First-principles data

Task: estimate the r²SCAN with HSE06 band edges result for Cu_i in diamond-cubic germanium (in the growth that favours it most).
Answer: ΔE_f(q = +1) with the Fermi energy at the VBM 1.63 eV and ΔE_f(q = 0) with the Fermi energy at the VBM 2.39 eV

Q: What does r²SCAN+rVV10 give for a (0001)-oriented surface of Bi3In3S8 [R-3m] (terminated by a half layer of In, with In and 4 S beneath)?
A: The WF is 4.85 eV.

Q: What does DFT-HSE06 give for H_i-V_Hf in zircon-type hafnium orthosilicate (remark: v_Hf–H_i(-5) may not be converged; v_Hf(-4) may not be converged)?
A: The association energy (positive if bound) for Fermi energy at the conduction band edge is -0.92 eV.

Task: estimate the r²SCAN with HSE06 band edges result for Mg_Sc in monoclinic Sr2ScSbO6.
Answer: number of unpaired spins in charge state +1 0.00, number of unpaired spins in charge state 0 1 and number of unpaired spins in charge state -1 0.00

Task: estimate the DFT-r2SCAN result for a (130)-oriented surface of BaY4S6 [Cmcm] (terminated by Ba (out of BaS), with S (out of BaS) and 2 S beneath).
Answer: outward relaxation of surface Ba atoms relative to the slab center 0.03 Å

Q: What does DFT-HSE06 give for Zr(SeO3)2 [P-3m1]?
A: The theoretical single-layer band gap is 5.65 eV.

Task: estimate the DFT-r2SCAN result for a (110)-oriented surface of Sc6Rh7Al16 [Fm-3m] (terminated by a half layer of Al, with Sc2Rh3Al8 beneath).
Answer: WF 4.35 eV

Q: What does DFT-HSE06 give for V_N in YAl3N4 [Cm] (site 2a at 0.57 0 0.27) (remark: further charges may be stable)?
A: The zero-phonon line energy E_ZPL for capture of an electron by the defect with charge +2 is 2.31 eV, the Franck–Condon relaxation energy on electron trapping by the +2 charge state is 0.80 eV, the mean phonon energy of the q → q − 1 electron-capture transition with q = +2 is 50 meV, the Huang–Rhys factor (lower bound) for electron capture in the +2 charge state is 16.0, the classical barrier height E_b for radiationless electron capture at defect charge +2 is 0.72 eV and the emission maximum assuming radiative electron capture by a center of charge +2 is 1.51 eV.

Task: estimate the DFT-HSE06 result for a (30-1)-oriented surface of ordered ZnTe0.5Se0.5 [Cm] (Zn3Te2Se2-terminated, with Zn beneath, from the bulk band edges).
Answer: conduction band minimum below the vacuum level 3.66 eV

Task: estimate the DFT-r2SCAN result for a (10-11)-oriented surface of hexagonal gadolinia [P-3m1] (terminated by a half layer of O, with Gd beneath).
Answer: E_SS − E_V (filled surface states) 0.25 eV, lowest empty surface level below the bottom of the conduction band 0.36 eV and mean of the two principal surface stresses (tension positive) 1.7 N/m

Task: estimate the DFT-HSE06 result for Sn_Zn in chalcopyrite zinc tin nitride [I-42d] (remark: further charges may be stable).
Answer: ε(+1/+2) − E_v 1.14 eV, E_c − ε(+1/+2) 0.03 eV, ε(0/+1) − E_v 1.17 eV and E_c − ε(0/+1) 0.00 eV

Task: estimate the DFT-HSE06 result for S_F in PtOF2 [Pca21] (site 4a at 0.16 0.73 0.17).
Answer: ε(0/+1) − E_v 0.61 eV and E_c − ε(0/+1) 1.80 eV